- FrAu2CuS2 in C2/m: r²SCAN heat of formation -0.59 eV/atom
- NiIn2 in Fm-3m: RPA@r²SCAN heat of formation -0.17 eV/atom
- CuSnSb in Pmn2_1: r²SCAN heat of formation 0.08 eV/atom
- Mg2ZrO4 in C2/m: r²SCAN heat of formation -3.27 eV/atom
- HfSi3C4 in R3m: LAK (remark: doubtful: it includes the strain energy of another functional's geometry) heat of formation -0.16 eV/atom
- K2ZrRuO6 in Fm-3m: MACE-MPA-0 (machine-learned potential) heat of formation -2.03 eV/atom
- Ag6As2O6SeS in R3: PBEsol heat of formation -0.31 eV/atom
- ZrTi5N6 in P-3m1: PBEsol heat of formation -1.90 eV/atom
- Sc2SeTe in R3m: r²SCAN heat of formation -1.49 eV/atom
- Mo2Ru in Fd-3m: HSE06 heat of formation 0.37 eV/atom
- MgPd2As in Fm-3m: RPA@r²SCAN heat of formation -0.52 eV/atom
- InAlPAs in Pmm2: HSE06 (remark: doubtful: it includes the strain energy of another functional's geometry) heat of formation -0.50 eV/atom